Simulation summary

Crystal; Space group; Method; Remark; E_mix (ref. ZnIn2Te4 and ZnGa2Te4, both I-4) [meV/atom]
Zn2InGa3Te8 (zinc indium gallium telluride); C2; HSEsol; doubtful: it includes the strain energy of another functional's geometry; 4.414